Computed values

Crystal; Space group; Method; Result
hexagonal KBe3VF9; No. 188; r2SCAN+U; "abs(CQ) for Be 0.269 MHz; frequency of the uppermost Be NQR line 0.147 MHz; principal component of the electric field gradient at the vanadium site 0.149 ×10²¹ V/m²; (Vxx − Vyy)/Vzz at the V site 0.00; abs(CQ) for V 0.187 MHz; frequency of the uppermost V NQR line 0.040 MHz"
tetragonal Y2Ni3RhSi4; No. 115; r²SCAN; "reflectance (λ = 450 nm) 44 %; reflectance (λ = 550 nm) 48 %; reflectance (λ = 633 nm) 50 %; reflectance (λ = 650 nm) 52 %"
Fr3Sr2F7; I4/mmm; r²SCAN; "F 2p PDOS per atom integrated over occupied states 5.8; occupied F 2p band center relative to the valence band maximum -0.71 eV"
monoclinic CrPSe4; No. 12; r2SCAN+rVV10; average electron effective mass 0.66 m_0
LuNbO4; C2/m; r2SCAN shifted to the HSE06 gap; "absorption threshold for vertical transitions at α = 1 μm⁻¹ 5.36 eV; calculated absorption threshold measured from the band-gap energy 0.46 eV; absorption threshold for vertical transitions at α = 10 μm⁻¹ 5.69 eV; direct absorption coefficient at 589 nm 0.00 per μm; theoretical maximum power conversion efficiency of a 0.5 μm thick solar cell from direct absorption 0.0 %"
Hf2Pt2AlBi; I-42d; HSE; calculated energy band gap 1.14 eV
trigonal MgCrF6; No. 149; r2SCAN+U; "mean Bader atomic volume of magnesium 4.6 Å^3; mean Bader atomic volume of chromium 6.3 Å^3; mean Bader atomic volume of fluorine 13.1 Å^3"
Hf2TaNi9; P4/mmm; r²SCAN; "mean Bader atomic volume of hafnium 11.9 Å^3; mean Bader atomic volume of tantalum 12.6 Å^3; mean Bader atomic volume of nickel 12.6 Å^3"